First-principles data

HSE06 run on trigonal RbPtO6I (#149) finished: calculated electronic band gap = 3.83 eV
rev-vdW-DF2 run on CdI2-type VTe2, biaxial ε_∥ = -1.5%, (0001) plane finished: energy relative to the unstrained structure = 2.070 meV per atom, average in-plane stress (tensile positive) = -0.892 GPa